[WC] IrCu (space group P4/mmm), on the lattice of NiCu: density of states within about 0.2 eV of the Fermi level = 1.115 states/eV per atom, mean Fermi velocity = 4.488 10⁵ m/s
[LDA] hcp nickel, uniaxial strain ε = +0.8% along [1-100]: density of states within about 0.2 eV of the Fermi level = 1.992 states/eV per atom, spin polarisation near the Fermi level = -83.23 %, largest spin moment on one atom = 0.677 μB, energy relative to the unstrained cell = 0.671 meV/atom, uniaxial stress, positive in tension = 2.345 GPa [experimental value: unstrained Ni (fcc, Fm-3m): ordered moment 0.6 μB (for Ni, 0 K, neutron diffraction)]